DFT results

compound	symmetry	case	method	remark	result
gas-phase reaction HfCp2Br2 → HfCp2Br + Br	-	-	PBE0-D3(BJ)	-	r(Hf-Br), leaving ligand, reactant geometry 2.563 Å; total Wiberg-Mayer bond order to the leaving ligand 0.90; compliance-based force constant of the bond that breaks 147 N/m; Q_Bader(L), L = leaving ligand, reactant geometry -0.64 e; De (frozen fragment geometries) 440 kJ mol⁻¹
hydroxyl-covered MgO(111) bearing 13.1 bridge-bonded OH per nm²	-	surface Mg atom (bonded to 5 O, and to F of the adsorbate; 1.1 Å below the adsorbate-free surface's top heavy atom; one of 3 alike) beside reacted HF (split into F (on Mg) and H2O (with OH from the slab, with no bond to the surface)), adsorbate coverage of 1.09 per nm²	HSE06 ΔSCF on r²SCAN+rVV10 geometries	its lab check passed, but had no case like this; its calibration, in a metal, may not carry over; other products may be lower	Mg 2p3/2 BE (vs. E_vac of the adsorbate-free surface, one-point calibration to experiment) 51.87 eV
ZrSiO4	I41/amd	Mg migration by the interstitial mechanism, path: the lowest for long-range travel along one line, charge +2	r2SCAN	not checked against measurements	barrier height for migration 0.32 eV; migration volume ΔVm = ∂Em/∂P 1.5 Å³; ∂Em/∂ε_biax in the (001) plane, tensile strain positive -53 meV/%; strain coefficient of the migration energy under uniaxial tension along [100] -25 meV/%
single gas-phase pair of neutral Ti and Mo atoms	-	most stable electronic state found within the spin-unrestricted approach	scalar-relativistic r²SCAN	-	expectation value of the total spin-squared operator S² at r = 0.6 Å 0.00; expectation value of the total spin-squared operator S² at r = 0.7 Å 0.00; expectation value of the total spin-squared operator S² at r = 0.8 Å 0.05; expectation value of the total spin-squared operator S² at r = 0.9 Å 0.00; expectation value of the total spin-squared operator S² at r = 1 Å 0.00; expectation value of the total spin-squared operator S² at r = 1.1 Å 0.00
OH_S substitutional complex in monolayer 1T-PtS2 without substrate	-	-	rev-vdW-DF2	its spin or shape changed in this method; a lower bound, as the guest's own compounds aren't counted; not checked against measurements	zero-charge formation energy under platinum-rich conditions, with oxygen from O2 gas and hydrogen from H2 gas -1.00 eV; zero-charge formation energy under sulfur-rich conditions, with oxygen from O2 gas and hydrogen from H2 gas -0.50 eV
asymmetric coincidence-site-lattice boundary Σ23 (5 -14 3)/(-5 -13 6) in bcc Mo, misoriented by 40.5°, with interstitial O	-	position 8 in the MLIP stability order of 86 sites (most stable = 1), coverage of 0.66 solute atoms per nm²	RPBE	not checked against measurements	segregation energy vs. lowest-energy bulk site in Mo (E_seg < 0: bound) -2.02 eV
4H-silicon carbide	-	F_{C}-O_{i} pair, 4H polytype, charge +1, Cs symmetry, local vibrational mode: the only one, an asymmetric Si-O-Si stretch	RPBE at r²SCAN's lattice	-	harmonic wavenumber ν̃ 1019 cm-1
gallium(III) arsenide	-	B_{Ga} defect, zero net charge	r²SCAN + T-matrix and Boltzmann transport	this method missed its lab check	lattice thermal conductivity (LTC) with 1 × 10^17 defects/cm^3 at room temperature 42.5 W/(m K); phonon thermal conductivity at room temperature and a defect density of 1 × 10¹⁸ cm⁻³ 42.3 W/(m K); lattice thermal conductivity (LTC) with 1 × 10^19 defects/cm^3 at room temperature 40.4 W/(m K); lattice thermal conductivity (LTC) with 1 × 10^20 defects/cm^3 at room temperature 30.8 W/(m K); 300 K lattice thermal conductivity at a defect density of 1E21 cm-3 15.2 W/(m K)